Relaxed structures from a DFT study of Sc on Al's site next to Ti on Al's site in AlN (P63mc)

They can include metastable forms, forms that only their symmetry keeps from distorting, and reference structures, such as a clean host or a free molecule. Many lattices were held, and may come from another functional. Learned potentials proposed many of the starting structures, and made any amorphous part.

A supercell with the defect (78 Al, 80 N, 1 Sc and 1 Ti atoms, charge +1), relaxed in r2SCAN:
160
Lattice="-12.4285 0 0 6.2142 -5.3817 9.9579 -1.5536 13.4542 0" pbc="T T T"
Al -12.442 1.844 0.003
Al -9.3 1.841 0.003
Al -6.213 1.794 0
Al -3.113 1.801 0.002
Al -7.755 4.495 0.01
Al -4.663 4.479 0.003
Al -1.563 4.497 0.001
Al -12.429 7.169 0
Al -9.312 7.161 0.009
Al -6.213 7.174 0.008
Al -3.12 7.156 0.005
Al -10.843 9.831 0.001
Al -1.583 9.801 0
Al -7.763 9.862 0
Al -4.672 9.861 0.004
Al -9.277 12.552 0.004
Al -6.22 12.562 0.007
Al -3.174 12.566 0.002
N -7.766 -0.899 1.901
N -4.658 -0.896 1.901
N -1.55 -0.9 1.888
N -9.322 1.795 1.9
N -6.214 1.789 1.899
N -3.104 1.791 1.897
N -0.001 1.797 1.898
N -10.878 4.484 1.898
N -7.765 4.487 1.919
N -4.659 4.482 1.904
N -1.555 4.486 1.899
N -9.318 7.171 1.917
N -6.214 7.175 1.916
N -3.11 7.174 1.903
N -0.003 7.179 1.896
N -10.874 9.866 1.897
N -7.766 9.868 1.903
N -4.661 9.868 1.901
N -1.556 9.87 1.887
N -10.877 -0.898 2.008
Al -10.877 0.914 2.518
Al -7.768 0.896 2.49
Al -4.658 0.897 2.491
Al -1.551 0.898 2.491
Al -9.327 3.588 2.485
Al -6.208 3.579 2.484
Al -3.103 3.585 2.488
Al -0.004 3.591 2.491
Al -10.883 6.276 2.482
Al -7.764 6.279 2.498
Al -4.658 6.274 2.492
Al -1.554 6.277 2.487
Al -9.32 8.973 2.484
Al -6.213 8.973 2.491
Al -3.11 8.968 2.488
Al 0 8.972 2.488
Al -10.861 11.654 2.517
Al -7.764 11.663 2.492
Al -4.662 11.662 2.492
Al -1.566 11.653 2.522
N -9.314 -1.797 4.407
N -6.212 -1.788 4.389
N -3.104 -1.787 4.386
N -0.011 -1.8 4.408
N -7.77 0.897 4.39
N -4.658 0.896 4.389
N -1.551 0.895 4.387
N 1.55 0.907 4.407
N -9.33 3.583 4.386
N -6.209 3.578 4.385
N -3.103 3.583 4.387
N -0.003 3.588 4.39
N -7.765 6.28 4.437
N -4.658 6.276 4.4
N -1.553 6.276 4.383
N 1.544 6.275 4.382
N -9.325 8.977 4.383
N -6.212 8.975 4.399
N -3.104 8.971 4.383
N -0.003 8.973 4.386
Al -7.768 4.452 4.928
Al -9.349 7.189 4.927
Al -7.766 -0.895 4.984
Al -4.657 -0.896 4.979
Al -1.555 -0.893 4.989
Al 1.551 -0.897 4.973
Al -9.323 1.788 4.982
Al -6.212 1.783 4.976
Al -3.104 1.79 4.978
Al -0.005 1.796 4.987
Al -4.654 4.472 4.968
Al -1.555 4.484 4.977
Al 1.546 4.481 4.974
Al -6.193 7.189 4.962
Al -3.096 7.18 4.968
Al -0.008 7.179 4.971
Al -7.773 9.877 4.969
Al -4.648 9.878 4.971
Al -1.555 9.865 4.989
Al 1.547 9.87 4.983
N -7.774 4.415 6.848
N -9.381 7.205 6.847
N -6.227 -3.577 6.864
N -3.087 -3.569 6.864
N 0 -3.588 6.884
N 3.097 -3.582 6.88
N -7.771 -0.895 6.88
N -4.657 -0.901 6.88
N -1.549 -0.891 6.884
N 1.548 -0.899 6.877
N -6.211 1.779 6.878
N -3.104 1.787 6.878
N -0.002 1.795 6.884
N 3.101 1.779 6.879
N -4.658 4.467 6.865
N -1.555 4.485 6.879
N 1.551 4.484 6.877
N -6.175 7.2 6.92
N -3.088 7.185 6.86
N -0.01 7.181 6.869
Al -4.589 6.247 7.45
Ti -7.806 6.256 7.376
Al -6.218 -1.778 7.468
Al -3.097 -1.779 7.473
Al -0.001 -1.793 7.471
Al 3.1 -1.786 7.467
Al -7.771 0.893 7.471
Al -4.653 0.89 7.47
Al -1.551 0.897 7.477
Al 1.544 0.886 7.47
Al 3.069 3.548 7.475
Al -6.185 3.553 7.468
Al -3.096 3.573 7.47
Al -0.008 3.582 7.472
Al -1.55 6.278 7.467
Al 1.504 6.268 7.472
Al -3.103 8.973 7.468
Al -0.005 8.972 7.471
Al 3.094 9.012 7.47
Al -6.203 9.052 7.45
N -4.658 -4.322 9.318
N -7.922 6.189 9.273
N -4.524 6.201 9.318
N -1.556 -4.487 9.37
N 1.555 -4.485 9.369
N 4.665 -4.483 9.364
N -6.228 -1.761 9.364
N -3.091 -1.76 9.373
N 0 -1.796 9.374
N 3.106 -1.792 9.368
N -4.658 0.903 9.372
N -1.545 0.898 9.378
N 1.546 0.888 9.372
N 4.655 0.906 9.369
N -6.214 3.591 9.362
N -3.088 3.56 9.37
N 0 3.582 9.371
N 3.083 3.559 9.365
N -1.529 6.273 9.365
N 1.525 6.274 9.362
Sc -6.205 7.184 9.907
Al -4.661 -0.89 9.957
